Simulation summary

Compound & Symmetry & Case & Theory & Result \\
\hline
In$_{6}$Ga$_{2}$N & Fm-3m & cell parameters taken from Sc$_{6}$Ga$_{2}$N & r²SCAN & mean nearest-neighbor separation 2.443 Å; average distance from the In site to its first coordination shell 2.255 Å \\
Ta$_{2}$Re & I4/mmm & cell parameters taken from Ta$_{2}$Cr & HSE & N(E) within ~0.2 eV of E$_{F}$ 0.262 states/eV per atom; mean Fermi speed 9.363 10⁵ m/s; Hill shear modulus 169.4 GPa; E$_{VRH}$ 434.7 GPa; elastic stiffness c11 606.5 GPa; elastic stiffness c12 203.9 GPa \\
CuIn3 & Pm-3m & - & r²SCAN & mean atomic volume 21.7 A^3/atom \\
Co$_{5}$Pd$_{2}$Ni$_{5}$ & C2/m & under biaxial strain of -2% in the (010) plane & GGA-PBEsol & magnetization M 1.03 Bohr magnetons per atom \\